{"compound": "CsHPO3F", "space_group": "P-1", "method": "r2SCAN", "hull distance [meV per atom]": 0.0, "cohesion energy [eV per atom]": 4.55, "mass density [g/cm^3]": 3.38}